[HSE06 ΔSCF on r2SCAN geometries] low-density non-crystalline InGaZnO₄ (mass density 4.75 g/cm³), O atom (neighbours Ga at 1.92 Å (which has 3 O), Zn at 2.03 Å (4 O), In at 2.23 Å (5 O), In at 2.33 Å (5 O); 2.68 Å from the defect) at interstitial H (charge -1; as H on metal; nearest metals Ga at 1.6 Å, In at 2.2 Å, Zn at 3.5 Å, Zn at 3.8 Å and In at 4.0 Å) (remark: not checked against measurements; a learned potential made the glass; usually not the lowest form at this charge; without the cell's charged background, about 0.2 eV higher per unit of positive charge): O 1s chemical shift in binding energy, referenced to the average of all O sites in the defect-free film = -0.07 eV